Simulation summary

With r2SCAN+rVV10, we obtain for a surface Hf atom (bonded to 4 O, and to Cl of the adsorbate; 0.9 Å below the adsorbate-free surface's top heavy atom) beside intact adsorbed SiMe3Cl on clean m-HfO2(001) (coverage 0.95 per nm²) (remark: the surface is metastable, as it has a lower form; at best metastable, as a reacted form is lower; a bond of the surface opens) a Hf-O bond length (min) of 1.91 Å, a largest bond length d(Hf–O) of 2.07 Å and a d(Hf–Cl_ads) of 2.62 Å.